Computed values

KTaF6 [R-3m] | DFT-LDA | E_form -3.4 eV/atom
La2AgAuO6 [Pm] | r2SCAN meta-GGA | E_form -2.0 eV/atom
Na3CuCl4 [I-42m] | PET-OMat-S (machine-learned potential) | E_form -1.5 eV/atom
Rh2ZnAl [P4/mmm] | DFT-LDA | E_form -0.8 eV/atom
ordered Y2P0.5As0.5Bi [P2/m] | HSE06 hybrid DFT | E_form -1.5 eV/atom
ordered PbS0.25Se0.25Te0.5 [P3m1] | r2SCAN+SOC | E_form -0.3 eV/atom
ordered Ta1.5Nb0.5Co [Fmm2] | DFT-LDA | E_form -0.3 eV/atom
Ca2SnO4 [Pbam] | r2SCAN+D3(BJ)-ATM | E_form -2.8 eV/atom
BaBi2Al2O7 [R32] | DFT (PBEsol) | E_form -2.3 eV/atom
NaLi2InP2 [P-3m1] | DFT (PBEsol) | E_form -0.4 eV/atom
TaNb2Si3C6 [P3m1] | DFT (PBEsol) | E_form 0.1 eV/atom
LiScS2 [P-3m1] | r2SCAN meta-GGA | E_form -2.0 eV/atom
Cd2HgCu2S5 [R3m] | HSE06 hybrid DFT | E_form -0.3 eV/atom
Ir2AgAuSn8 [I4/mmm] | DFT (PBEsol) | E_form -0.2 eV/atom
MgAu2GeS4 [I-4] | r2SCAN+D3(BJ) (remark: doubtful: it includes the strain energy of another functional's geometry) | E_form -0.5 eV/atom
ordered NaBeAs0.5P0.5 [C2/m] | DFT-LDA | E_form -0.4 eV/atom
AuAg4 [Immm] | AM05 | E_form 0.0 eV/atom
ordered GeS0.4Se0.2Te0.4 [C2/m] | WC (remark: doubtful: it includes the strain energy of another functional's geometry) | E_form -0.2 eV/atom
ReB3 [R-3m] | r2SCAN meta-GGA | E_form -0.1 eV/atom
Mg3Nb2O8 [R-3m] | DFT-LDA (remark: doubtful: it includes the strain energy of another functional's geometry) | E_form -3.0 eV/atom
MgCu2SnTe4 [P-42m] | LAK (remark: doubtful: it includes the strain energy of another functional's geometry) | E_form -0.4 eV/atom
LaAu5 [P6/mmm] | vdW-DF3-opt1 | E_form -0.5 eV/atom
B4PAsSb2 [Amm2] | DFT (PBEsol) | E_form 0.2 eV/atom
BaScAgSe3 [Cmcm] | SG4 | E_form -1.4 eV/atom